compound, symmetry, system, functional, remark, result
tetrataenite (NiFe), -, +1% (110) biaxial strain, hybrid DFT (HSE06), doubtful: it relaxed to a cell whose proportions differ from the given one's by over 8%, lowest zone-center optical phonon frequency (negative if imaginary) 207.7 cm⁻¹
As1 Nb4 P3, Pmm2, -1.5% (001) biaxial strain, hybrid DFT (HSE06), -, volume 15.8 Å³/atom
Ni1 Ru1 Si2, P4mm, -, optB88-vdW, -, volume 12.7 Å³/atom
BaZn2MgSi2O8, P-3, -, DFT-PBEsol, -, Hill shear modulus 64.29 GPa; E_VRH 164.1 GPa; elastic tensor component C11 241.2 GPa; elastic tensor component C12 102.7 GPa; elastic tensor component C13 64.00 GPa